Calculated properties

- the reaction N2H4* → 2 NH2* on Ru(0001) precovered with 5.9 O per nm², 1.02 nm² cell: r2SCAN+rVV10//rev-vdW-DF2 (remark: not checked against measurements) surface reaction energy ΔE, each adsorbate in its own cell -1.04 eV
- non-crystalline Ga-Zn oxide of metal composition Ga:Zn = 1:2, Zn atom (neighbours O at 1.86, 1.91 and 1.94 Å; nearest metal Zn at 2.76 Å; 2.15 Å from the defect) at an O vacancy (charge +2; the missing O was bonded to 3 Zn; nearest metals Zn at 2.1 Å, Zn at 2.7 Å, Zn at 2.7 Å, Ga at 3.2 Å and Zn at 3.3 Å): DFT-r2SCAN (remark: such values missed their lab check; a learned potential made the glass; includes a lasting rearrangement of the glass) ⁶⁷Zn quadrupolar coupling constant C_Q 51.3 MHz, quadrupolar asymmetry 0.31